DFT results

Formula & Symmetry & Case & Theory & Surface energy [J/m²] \\
\hline
Nb5V & C2/m & (110) surface, 6.1 Å film & PET-OMAD-S (machine-learned potential) & 2.46 \\
Cr4Ga & I4/m & (101) surface, 7.9 Å film & SevenNet-l3i5 (machine-learned potential) & 3.20 \\